DFT results

Q: What does r2SCAN+rVV10 give for the NaScO2(0001)/Ge(110) interface, coincidence cell 2?
A: The work of separation is 0.427 J/m², the shortest distance across is 3.03 Å and the interface dipole is -2.91 eV.

Task: estimate the r²SCAN result for a Mo3Ge contact on Si(001).
Answer: interface energy 1.39 J/m²

Q: What does dielectric-dependent PBE0 give for amorphous Al0.8Ca0.2O1.02N0.25 on a GaN substrate (remark: a learned potential made the glass)?
A: The calculated insulator gap is 5.65 eV.

Q: What does r2SCAN+rVV10 give for P4/nmm PrOI(001) on Fd-3m Ge(100), fit 3?
A: The work of separation is 0.237 J/m², the shortest distance across is 3.47 Å and the interface dipole is -0.377 eV.

Q: What does r2SCAN+rVV10 with HSE06 band edges give for P63mc CdSe(11-20) on I41/a CaWO4(001)?
A: The valence offset (film less substrate) is 2.84 eV and the conduction offset (film less substrate) is -1.28 eV.

Task: estimate the r2SCAN+rVV10 with HSE06 band edges result for NbP(103) on In2Si2O7(110) (remark: this method failed a lab check: a barrier's change between two metals on one substrate).
Answer: electron barrier 0.797 eV and hole barrier 3.98 eV

Q: What does r2SCAN+rVV10 give for monolayer InSe on Ca2N (remark: the sheet didn't stay whole)?
A: The unrelaxed work of separation is 2.52 J/m², the spacing is 2.41 Å, the work function of the contact is 3.59 eV and the change of vacuum level on adding the sheet is 0.954 eV.

Q: What does r2SCAN+rVV10 with HSE06 band edges give for Ga2AsP(100) [zincblende (110)] deposited on tetragonal BaTiO3(110)?
A: The valence offset (film less substrate) is 3.33 eV and the conduction offset (film less substrate) is 1.80 eV.

Q: What does HSE06 + spin-orbit coupling give for a Ga0.5625In0.4375P/GaAs heterostructure grown on AlAs(110)?
A: The electron barrier from the first layer into the second is -0.171 eV, the hole barrier from the first layer into the second is -0.463 eV, the calculated first layer's gap is 1.90 eV and the calculated second layer's gap is 1.27 eV.

Q: What does r2SCAN+rVV10 give for the PbBr2(001)/YSF(0001) interface?
A: The work of separation is 0.487 J/m², the shortest distance across is 2.41 Å and the interface dipole is -0.735 eV.

Q: What does r2SCAN+rVV10 give for Fd-3m LaRu2(100) on P63mc ZnO(11-20)?
A: The shortest distance across is 1.95 Å and the interface dipole is -1.51 eV.

Task: estimate the r2SCAN with HSE06 band edges result for the interface between ReSi3 and amorphous Al2O3 (remark: a learned potential made the glass; doubtful).
Answer: hole barrier 4.18 eV